Fr2RbSb (F-43m, #216)
functional: r2SCAN+rVV10
ρ: 5.72 g/cm^3
energy relative to competing phases: 10 meV per atom

Mg2ZrAu (Pnma, #62)
functional: r2SCAN
ρ: 6.72 g/cm^3
energy relative to competing phases: 132 meV per atom
cohesive energy Ec: 3.42 eV atom⁻¹
total DOS at the Fermi energy: 0.54 per eV per atom

NiFeInO4 (P21/m)
functional: r2SCAN+U
ρ: 5.90 g/cm^3
energy relative to competing phases: 62 meV per atom

Li3Te2 (C2/m, #12)
functional: r2SCAN
ρ: 3.62 g/cm^3
energy relative to competing phases: 67 meV per atom
cohesive energy Ec: 2.86 eV atom⁻¹

WSb2Se5 (P1, #1)
functional: r2SCAN+rVV10
ρ: 6.54 g/cm^3
energy relative to competing phases: 51 meV per atom
cohesive energy Ec: 3.80 eV atom⁻¹

MgGaIrO5 (P-1, #2)
functional: r2SCAN
ρ: 7.50 g/cm^3
cohesive energy Ec: 4.94 eV atom⁻¹
total DOS at the Fermi energy: 0.187 per eV per atom

Na15Sn4IO18F2 (P2, #3)
functional: r2SCAN+rVV10
ρ: 4.36 g/cm^3
energy relative to competing phases: 44 meV per atom
cohesive energy Ec: 4.03 eV atom⁻¹

ZrO2 (C2/m, #12)
functional: r2SCAN
ρ: 4.37 g/cm^3
energy relative to competing phases: 140 meV per atom
cohesive energy Ec: 7.39 eV atom⁻¹
expt.: ZrO2 (monoclinic, P21/c): cohesive energy = 7.63 eV per atom (atomization enthalpy at 298 K, thermochemical cycle); ZrO2 (phase not stated): density = 6.1 g/cm³ (structural zirconia ceramic)